r²SCAN run on GaAlN2 (P4/mmm), pressurized to 3 GPa finished: lowest q = 0 optical phonon frequency ν_opt (minus sign if imaginary) = 242.0 cm⁻¹
r²SCAN run on Nb2CSi (Imm2) (remark: doubtful: the cells may differ in a second way, such as a distortion that only some of them made, so their differences needn't come from the stated change) finished: intrinsic resistivity at 300 K = 64.7 uOhm cm
MACE-MPA-0 (machine-learned potential) run on Ti2NbCu3 (P-6m2) finished: enthalpy of formation = 0.17 eV atom⁻¹
vdW-DF2 run on CdSc2SeTe3 (P1) finished: hole conductivity effective mass (directional harmonic mean) = 2.053 m_e, Hill-averaged shear modulus GH = 7.97 GPa, isotropic Young's modulus in the Voigt–Reuss–Hill (VRH) scheme = 21.02 GPa, Hill-averaged Poisson ratio = 0.319, speed of sound (longitudinal, polycrystalline) = 2.703 km s⁻¹
HSE run on BaZnO2 (Cmcm) finished: computed E_gap = 3.88 eV
MACE-MPA-0 (machine-learned potential) run on Nb2Pd (I4/mcm), under biaxial strain of -0.8% in the (001) plane finished: mean atomic volume = 17.4 Å³/atom
LAK run on Ni3O8 (R-3) (remark: not the ground state) finished: density of states within about 0.4 eV of the Fermi energy = 0.274 states/eV per atom, DOS spin polarization near EF = 92.18 %, maximum local spin moment = 1.339 μB
r²SCAN+D3(BJ) run on SbSeCl (C2/m) finished: unit-cell parameter a = 12.43 Å, b lattice parameter = 3.949 Å, lattice constant c = 8.419 Å, theoretical density = 4.754 g/cc, nearest-neighbor distance averaged over all atoms = 2.689 Å, β angle of the conventional unit cell = 127.0 deg
r²SCAN run on K2ZnSnSeTe3 (Cm) (remark: without LO-TO splitting) finished: maximum zone-center phonon frequency (no LO-TO splitting) = 212 cm⁻¹
vdW-DF-cx run on Na2LiSb (P63/mmc) finished: enthalpy of formation = -0.52 eV atom⁻¹
LDA run on LiBa2AgAs2 (P-6m2) finished: conduction-band effective mass = 0.35 m_e
GFN1-xTB (tight binding) run on Ga2Al2P3Sb (C2) (remark: without LO-TO splitting) finished: maximum zone-center phonon frequency (no LO-TO splitting) = 404 cm⁻¹